Within r2SCAN+rVV10, a shorted FeCAP made of (001)-oriented Pca21 ZrO₂ and W(110) electrodes (8 cation planes thick, bcc W strained to fit the film, abrupt single-domain model, polarization counted from cubic fluorite, with 1/2 O removed for each outermost cation at its top interface, polarized toward the top interface, at the interface that the polarization points toward) (remark: not checked against measurements; the film reconstructed here) is found to have a distance from the film's outermost cations to the electrode's first plane of 2.49 Å, a buckling of the electrode's first plane of 0.28 Å, a Bader charge of the nearer half of the electrode of -2.88 e/nm², a mean Bader charge of the film's outermost O of -1.27 e and a greatest height of the film's O beyond its outermost cations of 0.39 Å. a wurtzite AlN(0001) capacitor with short-circuited Pt(111) electrodes (8 cation planes thick, fcc Pt strained to fit the film, single domain, with 1/3 O added for each outermost cation at its top interface, polarized toward the top interface, at the interface that the polarization points away from) was studied in r2SCAN+rVV10 (remark: not checked against measurements; an electrode reconstructed; an interface reacted), where its distance from the film's outermost cations to the electrode's first plane equals 2.63 Å, its buckling of the electrode's first plane equals 0.35 Å, its Bader charge of the nearer half of the electrode equals 1.14 e/nm², its mean Bader charge of the film's outermost N equals -1.96 e and its greatest height of the film's N beyond its outermost cations equals 0.51 Å. a P42/nmc-phase Hf₀.₅Zr₀.₅O₂(100) slab between two Ta-terminated TaN(111) contacts held at the same potential (8 cation planes thick, ordered alloy, clamped to the polar phase's lattice, pseudocubic indices, fourfold axis in the plane along the polar phase's long axis, rock-salt TaN strained to fit the film, abrupt single-domain model, at the narrower of its two interfaces) was studied in r2SCAN+rVV10 (remark: not checked against measurements; some inner layers became distorted; an electrode reconstructed; the film reconstructed here), where its distance from the film's outermost cations to the electrode's first plane equals 2.70 Å, its buckling of the electrode's first plane equals 0.53 Å, its Bader charge of the nearer half of the electrode equals 3.59 e/nm², its mean Bader charge of the film's outermost O equals -1.35 e and its greatest height of the film's O beyond its outermost cations equals 1.54 Å. a shorted Al₀.₈₆B₀.₁₄N thin-film capacitor (wurtzite structure, (0001) orientation) with MoN(0001) electrodes terminated by nitrogen (8 cation planes thick, ordered alloy with zigzag chains of the rarer cation, NiAs-type MoN strained to fit the film, abrupt single-domain model, at the interface that the polarization points away from) was studied in r2SCAN+rVV10 (remark: not checked against measurements; the electrode is strained by up to 6.4%; an electrode reconstructed), where its distance from the film's outermost cations to the electrode's first plane equals 2.03 Å, its buckling of the electrode's first plane equals 0.21 Å, its Bader charge of the nearer half of the electrode equals -3.17 e/nm², its mean Bader charge of the film's outermost N equals -1.66 e and its greatest height of the film's N beyond its outermost cations equals 0.63 Å. Within r2SCAN+rVV10, a shorted FeCAP made of (001)-oriented Pca21 Hf₀.₅Zr₀.₅O₂ and Mo(110) electrodes (8 cation planes thick, ordered alloy, bcc Mo strained to fit the film, abrupt single-domain model, polarization counted from cubic fluorite, with Hf in place of all the outermost cations at its top interface, polarized toward the top interface, at the interface that the polarization points toward) (remark: not checked against measurements) is found to have a distance from the film's outermost cations to the electrode's first plane of 2.56 Å, a buckling of the electrode's first plane of 0.37 Å, a Bader charge of the nearer half of the electrode of 0.24 e/nm², a mean Bader charge of the film's outermost O of -1.26 e and a greatest height of the film's O beyond its outermost cations of 1.10 Å. a shorted FeCAP made of (111)-oriented Pca21 Hf₀.₅Zr₀.₅O₂ and Ru(0001) electrodes (6 cation planes thick, ordered alloy, hcp Ru strained to fit the film, single domain, polarization counted from cubic fluorite, with Ga in place of all the outermost cations and 1/2 O removed for each outermost cation at its top interface, polarized toward the top interface, at the interface that the polarization points toward) was studied in r2SCAN+rVV10 (remark: not checked against measurements; an interface reacted), where its distance from the film's outermost cations to the electrode's first plane equals 2.35 Å, its buckling of the electrode's first plane equals 0.05 Å, its Bader charge of the nearer half of the electrode equals 1.08 e/nm², its mean Bader charge of the film's outermost O equals -1.08 e and its greatest height of the film's O beyond its outermost cations equals 1.26 Å. Within r2SCAN+rVV10, the Pt(001)/P4mm-BaTiO₃(001)/Pt(001) junction in short circuit (25-cation-plane film, BaO-ended, fcc Pt epitaxially strained to the film, abrupt interfaces, one polar domain, at the interface at the tail of the polarization) (remark: not checked against measurements) is found to have a distance from the film's outermost cations to the electrode's first plane of 2.67 Å, a buckling of the electrode's first plane of 0.45 Å, a Bader charge of the nearer half of the electrode of -0.03 e/nm², a mean Bader charge of the film's outermost O of -1.18 e and a greatest height of the film's O beyond its outermost cations of 0.34 Å.